Calculated properties

| Compound | Symmetry | System | Method | Lattice parameter a [Å] | Cell parameter along the b axis [Å] | c [Å] | Average distance from the impurity site to the 4 nearest atoms [Å] | per-atom volume change ΔV/V0 [%] |
|---|---|---|---|---|---|---|---|---|
| SnGe11 | Pm | Al substituting for Ge (site 1 of 11), 1 in 44 | r²SCAN | 7.052 | 4.061 | 9.985 | 2.478 | 0.016 |